DFT results

At the PBE0-D3(BJ)/SMD//B3LYP-D4 level, the aqueous cleavage of the Si-Sn bond of SiH3-SnH3 (a cluster model of SiGeSn) by F⁻ (3 further explicit waters, etchant at 1 mol/L, associative path) (remark: this method missed its lab check) shows a Gibbs energy of the product complex relative to the separated reactants (25 °C) of 3.7 kJ/mol.
At the hybrid DFT (HSE06) level, a Zn substitutional next to F at an interstitial site in silicon (charge 0, spin 1/2, about Cs symmetry, nucleus: Si with 4 Si at 2.35 to 2.36 Å, 6.09 Å from the atom with the most spin, mean of 2 alike) shows a net spin on the atom (in its Voronoi cell) of 0.024 electrons, a net s spin on the atom (in its PAW sphere) of 0.001 electrons, a net p spin on the atom (in its PAW sphere) of 0.009 electrons and a net d spin on the atom (in its PAW sphere) of 0.001 electrons.
According to DLPNO-CCSD(T)/CBS//B3LYP-D4 plus ωB97M-V/SMD solvation, the aqueous cleavage of the Si-C bond of Si(OH)2F-CH3 (a cluster model of a low-k organosilicate) by acid hydrolysis with H3O⁺ (3 further explicit waters, etchant at 1 mol/L, associative path) (remark: this method missed its lab check; probably too high, as the hydronium must stay beside the bond) has a Gibbs energy of the reactant complex relative to the separated reactants (25 °C) of 34.3 kJ/mol, a Gibbs energy of the first transition state relative to the separated reactants (Si-O forms, 25 °C) of 71.0 kJ/mol, a Gibbs energy of the intermediate relative to the separated reactants (adduct, 25 °C) of 70.1 kJ/mol, a Gibbs energy of the second transition state relative to the separated reactants (Si-C breaks and 2 H transfers, 25 °C) of 202.7 kJ/mol and a Gibbs energy of the product complex relative to the separated reactants (25 °C) of -44.5 kJ/mol.
At the hybrid DFT (HSE06) level, an As vacancy near the interface of Al2O3 on cation-terminated In0.5Ga0.5As(001) (1.9 Å deep in In0.5Ga0.5As from its bottom cation-terminated (001) interface with Al2O3 (interface 2), site with 2 Ga and 2 In nearest neighbors) (remark: one site in one model; one charge is only metastable; includes a wider rearrangement of the stack; the defect moves or rebonds away from this site; this method missed its lab check; includes rebonding) shows a vertical level above valence band of In0.5Ga0.5As (charge +2 to +1) of 0.78 eV, a relaxation energy after the vertical transition (charge +2 to +1) of 0.95 eV and a mass-weighted displacement ΔQ between the charge states (+2/+1) of 20.9 amu^½ Å.
At the DFT (PBEsol) level, the band of the Hf-O stretch of OH bonded to Hf (3 modes per cell) on hydroxyl-terminated monoclinic HfO2(-111) with 2.3 terminal and 2.3 bridged OH per nm² plus 2.3 coadsorbed H2O per nm² (computational cell 1.3 nm² in area) shows a mean length of the stretching bonds of 2.103 Å.
According to TASK, H_i near the m-HfO2(001)/a-SiO2 interface (on the a-SiO2 side, 1.5 Å from interface 1, bonds: 1 O at charge +1, 1 Si at charge -1) (remark: one site in one model; the H stays a proton, with its electrons on the stack's own atoms; the same calculation in HSE06 missed its lab check) has an effective correlation energy U (charge 0) of -2.82 eV.
According to harmonic transition-state theory on RPBE//rev-vdW-DF2, SiH3N(CH3)2(ads) → SiH2N(CH3)2(ads) + H(ads) on Si-terminated NiSi2(111) (remark: the reactant is unbound in this method, so this means little) has a log10 of the forward rate constant in s⁻¹ (200 °C) of 8.9, a log10 of the forward rate constant in s⁻¹ (300 °C) of 9.4 and a log10 of the forward rate constant in s⁻¹ (400 °C) of 9.8.
At the transition-state theory on ωB97M-V//r2SCAN+rVV10 level, trichloro(propyl)silane adsorbed on OH-terminated amorphous SiO2 (4.1 OH nm⁻²) (1.45 nm² of surface per supercell) (remark: not checked against measurements; one patch of a glass that a learned potential made; the slab has a lower form) shows a Arrhenius activation energy of molecular desorption (250 °C) of 0.77 eV, a log10 of the rate constant of molecular desorption in s⁻¹ (150 °C) of 8.5, a log10 of the rate constant of molecular desorption in s⁻¹ (250 °C) of 10.3, a log10 of the rate constant of molecular desorption in s⁻¹ (350 °C) of 11.4 and a log10 of the rate constant of molecular desorption in s⁻¹ (450 °C) of 12.3.
According to rev-vdW-DF2//r2SCAN+rVV10, an inhibitor layer of (dimethylamino)trimethylsilane (bound by SiMe3(NMe2) → SiC3H9* + C2H6N*) on Ru(0001) surface covered by a quarter monolayer of oxygen on hcp sites in a (2×2) pattern (1.76 nm² of surface per supercell) (remark: r2SCAN+rVV10 missed its lab check on layers' densities and losses) has a reaction energy per added molecule (from 0 to 0.6 per nm²) of -1.96 eV, a reaction energy per added molecule (from 0.6 to 1.1 per nm²) of -1.83 eV and a reaction energy per added molecule (from 1.1 to 1.7 per nm²) of -0.87 eV.
At the rev-vdW-DF2 level, the reaction Al(C2H5)3* → Al(C2H5)2* + C2H5* on Al-terminated Al3Ta(110) (remark: this method puts whole depositions too far uphill) shows a reaction energy (each species adsorbed separately) of 0.13 eV.
According to HSE06 on r2SCAN geometries, an In atom (neighbours O at 2.13, 2.22, 2.24, 2.27 and 2.48 Å; H at 1.74 Å; nearest metal Zn at 3.16 Å; 1.74 Å from the defect) at interstitial H (charge -1; as H on metal; nearest metals In at 1.7 Å, In at 3.1 Å, In at 3.3 Å, Ga at 3.6 Å and Zn at 3.7 Å) in amorphous oxide with a metal composition of In:Ga:Zn = 3:1:2 (remark: such values missed their lab check, which had only other elements; a learned potential made the glass; usually not the lowest form at this charge) has a quadrupole coupling C_Q of ¹¹⁵In of -474 MHz and a field-gradient asymmetry η of 0.44.
According to DFT (r2SCAN), aluminum on nitrogen's site in a stack of monoclinic ZrO2(010) sandwiched between TiN(001) electrodes (2.4 Å from the electrode's outer plane at interface 1, at a site bonded to 5 Ti, 9.2×10¹³ per cm²) (remark: one site in one model; the defect moves or rebonds away from this site; includes another atom's leaving its site) has a length of the Al atom's shortest bond, to O of 1.79 Å and a Bader charge of the Al atom of 2.53 e.